DFT results

## tetragonal LaSmBiO$_{2}$ (No. 123)
PBEsol results
atomic volume: 22 Å3/atom

## tetragonal Na$_{2}$MgH$_{4}$ (No. 139)
AM05 results
remark: without LO-TO splitting
maximum zone-center phonon frequency (no LO-TO splitting): 1417 cm⁻¹

## hexagonal Nb$_{3}$Ir$_{3}$Ge$_{2}$Si (No. 189)
PET-OMat-S (machine-learned potential) results
lowest q = 0 optical phonon frequency ν$_{opt}$ (minus sign if imaginary): 51.69 cm⁻¹

## tetragonal Hf$_{2}$ZnAl (No. 123)
MACE-MPA-0 (machine-learned potential) results
K$_{0}$: 107 GPa

## pre-perovskite PTO, uniaxial [001] strain of -2.4%
PBEsol results
strain energy per atom: 4.198 meV atom⁻¹
longitudinal stress in uniaxial tension (+) or compression (−): -3.754 GPa

## rhombohedral LuCr$_{2}$AlO$_{6}$ (No. 146), cell parameters taken from ScCr$_{2}$AlO$_{6}$
HSE06 results
magnetization M: 0.6 μB/atom

## C6Cl4O2 (P21/c), +0.75% biaxial strain in the (001) plane
r²SCAN+rVV10 results
remark: doubtful
conduction-band effective mass: 3.68 m0

## Ru4Rh2NiAl7 (C2/m)
PET-OMat-S (machine-learned potential) results
lowest q = 0 optical phonon frequency ν$_{opt}$ (minus sign if imaginary): 139.4 cm⁻¹

## Ti5Pb (Cmmm)
PBEsol results
atomic volume: 18 Å3/atom

## cubic Ba$_{6}$MgPbO$_{2}$ (No. 225)
r²SCAN results
density of states within about 0.2 eV of the Fermi energy: 0.872 states/eV per atom

## tetragonal Cu$_{5}$SnSi (No. 123), uniaxial [110] strain of -2%
r²SCAN results
average Poisson strain: 0.764 %

## tetragonal Mn$_{6}$GaGe (No. 123), (100) biaxial strain, ε = +1%
PBEsol results
density of states within about 0.2 eV of the Fermi energy: 0.943 states/eV per atom
spin polarisation of the electronic states near the Fermi level: -6.15 %
largest atomic spin magnetic moment: 2.806 Bohr magnetons
strain energy per atom: 1.248 meV atom⁻¹
average in-plane normal stress (+ tensile, − compressive): 1.575 GPa

## tetragonal Ag2BeSiTe4 (I-42m)
SCAN0 results
calculated energy gap: 1.7 eV

## orthorhombic InSbSe$_{3}$ (No. 36)
HSE06+D3 results
unit cell dimension a: 3.929 Å
cell length b: 19.97 Å
c lattice constant: 6.844 Å
calculated density: 5.856 g/cm3
average nearest-neighbour interatomic distance: 2.708 Å
lab value: InSbSe3 (α, orthorhombic): density = 6.16 g/cm³

## cubic In$_{2}$AsSb (No. 216)
r²SCAN results
atomic volume: 32 Å3/atom

## orthorhombic PbHg$_{3}$Te$_{4}$ (No. 38), Imm2-type ordering
PBEsol results
remark: doubtful: a label or description may not fit the structure that was computed
E$_{form}$: -0.1 eV/atom